Calculated properties

| Formula | Symmetry | System | Functional | Result |
|---|---|---|---|---|
| ordered Sn0.25Si0.125Ge0.625 | Cm | +1% biaxial strain in the (001) plane | r2SCAN | volume per atom 25.6 Å³ per atom |
| Ga7P6Sb | R3m | - | r2SCAN | lowest q = 0 optical phonon frequency ν_opt (minus sign if imaginary) 38.02 1/cm |